Simulation summary

| Crystal | Space group | Case | Theory | Remark | Result |
|---|---|---|---|---|---|
| AlMo₃ | Pm3̄n | Ga impurity, rich limits set by the pure elements or spontaneous vacancies, ignoring other compounds | optB86b-vdW on r2SCAN geometries | the same calculation in r2SCAN missed its lab check; this route is in doubt | activation energy for Mo-vacancy-mediated diffusion at equilibrium under Mo-rich conditions, referenced to the most stable site 7.32 eV; equilibrium activation energy for diffusion by the Mo vacancy mechanism, relative to its most stable site (Al-rich limit) 5.80 eV |
| MoN | Pnma | Bi impurity, rich limits set by the pure elements or spontaneous vacancies, ignoring other compounds | RPBE on r2SCAN geometries | the same calculation in r2SCAN missed its lab check; the perfect host can distort, which makes this less sure; this route is in doubt | activation energy for Mo-vacancy-mediated diffusion at equilibrium under Mo-rich conditions, referenced to the most stable site 2.35 eV; equilibrium activation energy for diffusion by the Mo vacancy mechanism, relative to its most stable site (N-rich limit) 1.91 eV |
| MoP | P6̄m2 | Ir impurity, rich limits set by the pure elements or spontaneous vacancies, ignoring other compounds | PBEsol on r2SCAN geometries | the same calculation in r2SCAN missed its lab check; this route is in doubt | activation energy for Mo-vacancy-mediated diffusion at equilibrium under Mo-rich conditions, referenced to the most stable site 6.17 eV; equilibrium activation energy for diffusion by the P vacancy mechanism, relative to its most stable site (Mo-rich limit) 3.95 eV; equilibrium activation energy for diffusion by the Mo vacancy mechanism, relative to its most stable site (P-rich limit) 4.65 eV; activation energy for P-vacancy-mediated diffusion at equilibrium under P-rich conditions, referenced to the most stable site 8.52 eV |
| CMo₂ | Pbcn | Sc impurity, rich limits set by the pure elements or spontaneous vacancies, ignoring other compounds | r²SCAN | this method missed its lab check | activation energy for Mo-vacancy-mediated diffusion at equilibrium under Mo-rich conditions, referenced to the most stable site 5.09 eV; equilibrium activation energy for diffusion by the Mo vacancy mechanism, relative to its most stable site (C-rich limit) 4.84 eV |
| Mo₃Si | Pm3̄n | Ca impurity, rich limits set by the pure elements or spontaneous vacancies, ignoring other compounds | r²SCAN | this method missed its lab check | activation energy for Mo-vacancy-mediated diffusion at equilibrium under Mo-rich conditions, referenced to the most stable site 4.86 eV; equilibrium activation energy for diffusion by the Mo vacancy mechanism, relative to its most stable site (Si-rich limit) 4.42 eV |
| CMo | P6̄m2 | Au impurity, rich limits set by the pure elements or spontaneous vacancies, ignoring other compounds | RPBE on r2SCAN geometries | the same calculation in r2SCAN missed its lab check | activation energy for Mo-vacancy-mediated diffusion at equilibrium under Mo-rich conditions, referenced to the most stable site 8.06 eV; equilibrium activation energy for diffusion by the Mo vacancy mechanism, relative to its most stable site (C-rich limit) 7.69 eV |